compound  symmetry  method  remark  ΔHf [eV atom⁻¹]
InAl3N2P2  Pm  PBE  -  -0.56
HfZr5N6  C2/m, #12  r²SCAN  doubtful: it includes the strain energy of another functional's geometry  -2.00
Be3ZnSe4  P-43m, #215  PET-OMat-S (machine-learned potential)  -  -0.76
Cu3In3N2Bi2  P4mm, #99  PBEsol  -  0.38
La2Ag4CaCd  P4/mmm  PBEsol  -  -0.25
Pb2InSbO6  P4/mmm, #123  LDA  -  -1.54
ordered BaHf0.5Zr0.5O3  P4/mmm, #123  PBE  -  -3.42
La2PbSnO6  R-3, #148  rSCAN  -  -2.65